Simulation summary

1. CdHgTe2, sheet: r2SCAN meta-GGA theoretical widest gap near the Fermi level 1.897 eV, theoretical gap between filled and empty levels 1.897 eV
2. BaSiF6 (No. 225), V_{F}^0, 32 atoms/cell: r2SCAN+D3(BJ) theoretical widest gap near the Fermi level 5.116 eV, theoretical gap between filled and empty levels 1.749 eV
3. MgZn3S2Se2 (Pm): DFT-LDA theoretical widest gap near the Fermi level 1.767 eV, theoretical gap between filled and empty levels 1.767 eV
4. HgZn2Se3 (No. 9), Au_{Hg}, 1 out of 6: HSE06 hybrid DFT theoretical widest gap near the Fermi level 1.017 eV, theoretical gap between filled and empty levels 0.000 eV